La2AgO [Cmcm] by r2SCAN meta-GGA => field gradient Vzz (Ag) -10.6 ×10²¹ V/m², field gradient's asymmetry (Ag) 0.48, field gradient Vzz (O) 0.76 ×10²¹ V/m², field gradient's asymmetry (O) 0.90, quadrupole coupling size (O) 0.471 MHz, highest NQR line (O) 0.127 MHz
hafnium zirconium oxide (HfZrO4) [P-1, no. 2] by r2SCAN meta-GGA => field gradient Vzz (Hf) 12.4 ×10²¹ V/m², field gradient's asymmetry (Hf) 0.15, quadrupole coupling size (Hf) 1014 MHz, highest NQR line (Hf) 217 MHz, field gradient Vzz (Zr) 5.62 ×10²¹ V/m², field gradient's asymmetry (Zr) 0.06
intermetallic Ba4RuCuZn2 [P-6m2, no. 187] by r2SCAN+rVV10 => field gradient Vzz (Ru) 4.46 ×10²¹ V/m², field gradient's asymmetry (Ru) 0.00, quadrupole coupling size (Ru) 49.6 MHz, highest NQR line (Ru) 14.9 MHz, field gradient Vzz (Cu) 4.63 ×10²¹ V/m², field gradient's asymmetry (Cu) 0.00
intermetallic LaMg6Cu2 [P4/mmm, no. 123] by r2SCAN meta-GGA => field gradient Vzz (La) 6.68 ×10²¹ V/m², field gradient's asymmetry (La) 0.00, quadrupole coupling size (La) 33.3 MHz, highest NQR line (La) 7.13 MHz, field gradient Vzz (Cu) -1.92 ×10²¹ V/m², field gradient's asymmetry (Cu) 0.00